InSmPbBr₆ [P3̄1c] by r2SCAN+rVV10 shifted to the HSE06 gap => refractive index at long wavelengths 2.05, electronic permittivity 4.21, refractive index at 589 nm 2.15, birefringence at long wavelengths 0.043, birefringence at 589 nm 0.048, Abbe number 14
K₅RbCl₆ [C2/m] by r2SCAN+rVV10 shifted to the HSE06 gap => refractive index at long wavelengths 1.54, electronic permittivity 2.38, refractive index at 589 nm 1.56, birefringence at long wavelengths 0.000, birefringence at 589 nm 0.000, Abbe number 51
TlNaB₂Cl₈ [R3̄] by r2SCAN+rVV10 shifted to the HSE06 gap => refractive index at long wavelengths 1.79, electronic permittivity 3.19, refractive index at 589 nm 1.81, birefringence at long wavelengths 0.008, birefringence at 589 nm 0.009, Abbe number 42
Nb₃MgBi₆O₁₈ [P1] by r2SCAN shifted to the HSE06 gap => refractive index at long wavelengths 2.46, electronic permittivity 6.03, refractive index at 589 nm 2.63, birefringence at long wavelengths 0.134, birefringence at 589 nm 0.337, onset of direct absorption at 1 per μm 1.03 eV
Ca₂Sb₂O₂Se₃ [C2/m] by r2SCAN shifted to the HSE06 gap => refractive index at long wavelengths 3.44, electronic permittivity 11.8, refractive index at 589 nm 4.48, birefringence at long wavelengths 1.650, birefringence at 589 nm 2.890, onset of direct absorption at 1 per μm 1.09 eV
PaGa₂Br₆ [R3̄] by r2SCAN+rVV10 shifted to the HSE06 gap => refractive index at long wavelengths 1.94, electronic permittivity 3.75, refractive index at 589 nm 1.99, birefringence at long wavelengths 0.004, birefringence at 589 nm 0.005, Abbe number 27
gold(III) fluoride [R3̄c] by r2SCAN shifted to the HSE06 gap => refractive index at long wavelengths 3.39, electronic permittivity 11.5, refractive index at 589 nm 6.22, birefringence at long wavelengths 0.066, birefringence at 589 nm 0.143, onset of direct absorption at 1 per μm 2.28 eV
silver jarosite (AgFe₃S₂O₁₄H₆) by r2SCAN+U shifted to the HSE06 gap => refractive index at long wavelengths 1.80, electronic permittivity 3.24, refractive index at 589 nm 1.85, birefringence at long wavelengths 0.041, birefringence at 589 nm 0.051, Abbe number 22 [experimental value: refractive index 1.8895 (argentojarosite, at 589 nm)]